rev-vdW-DF2 gives the band of the umbrella of CH3 bonded to O (3 modes per cell) at the reacting site after the step Hf-O-H* + Ti(OMe)4 → Hf-O-Ti(OMe)3* + MeOH (earlier: HfCl4 binds at O-H and loses Cl as HCl, then H2O replaces the grafted group's Cl with OH, releasing HCl (three times)) on hydroxylated α-cristobalite SiO2(101) (single silanols, 4.9 OH/nm²) (1.6 nm² per periodic cell) (remark: not checked against measurements; the product may have lower forms) an integrated IR absorption intensity per cell, polarised along the surface normal of 2.9 km/mol.